According to PBE, SnGeSi14 (P-42m) (-1.5% uniaxial strain along [100]) has a calculated lowest direct band-gap energy E_dir of 0.273 eV.
At the SevenNet-0 (machine-learned potential) level, PbCuOS (Pmmm) (remark: without LO-TO splitting) shows a highest Γ-point phonon frequency of 371 cm-1.
At the PBEsol level, LiNaB2O4 (#82) (uniaxial strain ∥ [110]: -3.6%) shows a calculated band gap Eg of 6.63 eV.
At the PBE+U level, Mn3MgNa2O8 (#166) shows a largest atomic spin magnetic moment of 3.220 μ_B.